## Be diffusion step along Si(0)–Si(II)–O at the model A (001) Si–SiO2 interface strained by +4.0% (entry 20, 2.36 Å Si–Si bond, 139° Si–O–Si angle, total charge +1)
PET-MAD (a learned potential) results
energy change in the hop: -0.817 eV
migration barrier: 1.09 eV

## sample 17 of the contact of amorphous Ti0.50Si0.50 on silicon with Si replaced by B at plane 3, site 1 (4 Si neighbours)
a tunnelling model on r2SCAN (our DFT code, unrelaxed) results
log10 of the contact resistivity in Ω cm²: -9.32

## formation of H3C–Ga(OH)–SiH3 from Ga(OH) and H3C–SiH3 by insertion
CCSD(T) (PySCF, jul-cc-pV(D+d)Z) results
insertion barrier: 223.72 kJ/mol
reaction energy: 5.56 kJ/mol
singlet-triplet gap of the attacker: 343.63 kJ/mol

## O/Ag(111) (300 L O2 at 600 K)
kinetic Monte Carlo on r2SCAN (our DFT code) results
oxygen coverage: 0.00 ML

## boron migration via Si³⁺–Si³⁺–O in Si(001)/SiO2 interface model B (entry 3, d(Si–Si) = 2.26 Å, ∠Si–O–Si = 128°)
PET-MAD (a learned potential) results
energy change in the hop: -2.56 eV
migration barrier: 0.683 eV

## O-covered Pd(111) under a strain of +4%
PET-MAD (a learned potential) results
O adsorption energy at 1/4 ML: -2.43 eV
O adsorption energy from 1/4 to 1/2 ML: -1.88 eV
O adsorption energy from 1/2 to 1 ML: -0.644 eV
upright O vibration at 1/4 ML: 412 cm⁻¹

## B for Si in plane 4 (site 1, with 2 Ge and 2 Si as neighbours) at a contact of amorphous Ti0.50(Si,Ge)0.50 on Si0.5Ge0.5, sample 1
HSE06+SOC results
segregation energy from the bulk: -0.563 eV
shift of the electron barrier: 0.909 eV

## Ru (10-14) grain boundary with interstitial S at site 1 and substitutional C at the loose site
PET-MAD (a learned potential) results
segregation energy per defect: -0.891 eV
boundary energy: 0.517 J/m²
excess volume: 0.841 Å